Computed values

SevenNet-0 (machine-learned potential) predicts that Ti3Co3Ge2Si [P-6] has a shear modulus (Hill average) of 49.05 GPa, a Young's modulus (Hill average) of 134.2 GPa, an elastic constant C11 of 215.3 GPa, an elastic constant C12 of 130.2 GPa, an elastic constant C13 of 152.2 GPa and an elastic constant C33 of 241.7 GPa.
GFN1-xTB (tight binding) gives Sn [I4/mmm] a shear modulus (Hill average) of 11.02 GPa, a Young's modulus (Hill average) of 30.87 GPa, an elastic constant C11 of 58.35 GPa, an elastic constant C12 of 42.42 GPa, an elastic constant C13 of 46.75 GPa and an elastic constant C33 of 88.67 GPa. When Sn (tetragonal, I41/amd) is measured, the Young's modulus is 49.9 GPa. When Sn (β, I41/amd) is measured, the shear modulus is 18.4 GPa (293 K).